First-principles data

SCAN+rVV10 run on cubic elpasolite Rb2NaHoF6 finished: largest atomic spin magnetic moment = 3.940 Bohr magnetons
HLE17 run on NaBrF2 (No. 194), substitutional tellurium impurity at the bromine site, on 1 of 8 sublattice sites finished: largest atomic spin magnetic moment = 0.507 Bohr magnetons
r²SCAN+rVV10 run on FeCuO3 (R-3) (remark: not the ground state) finished: largest atomic spin magnetic moment = 1.860 Bohr magnetons
hybrid DFT (HSE06) run on (001)-oriented LiUN2 surface (No. 141), film 11.0 angstroms in thickness finished: largest atomic spin magnetic moment = 0.883 Bohr magnetons